Simulation summary

silver manganese lead selenide (Ag2MnPbSe4) (space group I-42m, No. 121)
functional: DFT-HSE06
lowest optical phonon at the zone centre (negative if imaginary): 34.87 cm⁻¹